| Formula | Case | Functional | Remark | per-cell infrared absorption intensity for light polarized normal to the surface [km/mol] |
|---|---|---|---|---|
| a-SiO2 with 4.1 surface OH sites per nm² | band of the rock of CH3 bonded to C (mixed with the N-C stretch of CH2 bonded to C and N; C-C stretch of CH3 bonded to C; the 3rd highest in wavenumber of 4 such; one mode per cell) at the reacting site after the step O-H* + Hf(NEtMe)4 → O-Hf(NEtMe)3* + HNEtMe, computational cell 1.5 nm² in area | r2SCAN+rVV10 | not checked against measurements; one small patch, and a learned potential made the glass; the product may have lower forms | 3.8 |